1. In3Al2PSb4 in R3m, +2% biaxial strain in the (0001) plane: r²SCAN V/N 32 Å³ per atom
2. Rh3 Ru1 in #221, in the unit cell of Rh3Co: PBEsol electronic density of states near the Fermi level (within about 0.2 eV) 1.095 states/eV per atom, average v_F 5.563 10⁵ m/s
3. S1 Ti2 in #164: r²SCAN electronic density of states near the Fermi level (within about 0.2 eV) 0.418 states/eV per atom, free-carrier plasma energy in the c direction 2.805 eV, ρλ along the c-axis 22.92 10⁻¹⁶ Ω m²
4. LuAl in Pm-3m, -0.8% uniaxial strain along [001]: SevenNet-l3i5 (machine-learned potential) (remark: without LO-TO splitting) highest Γ-point phonon frequency 237 cm-1
5. bismuthinite (Bi2S3) in #62: PET-OMat-S+D3(BJ) (machine-learned potential) (remark: without LO-TO splitting) highest Γ-point phonon frequency 296 cm-1
6. Cu1 Mo2 Ni3 Ti6 in #107: r²SCAN electronic density of states near the Fermi level (within about 0.4 eV) 1.036 states/eV per atom, highest zone-center phonon frequency of the computed cell 293.9 cm-1
7. BaAl2Se2Te2 in Cccm: PET-OMAD-S (machine-learned potential) V/N 31 Å³ per atom
8. Ge1 P1 Rh2 Sr1 in #107: PBEsol electronic density of states near the Fermi level (within about 0.2 eV) 0.491 states/eV per atom, VRH shear modulus G 57.30 GPa, E_Hill 141.7 GPa, elastic modulus C11 203.9 GPa, elastic modulus C12 78.64 GPa, elastic modulus C13 67.94 GPa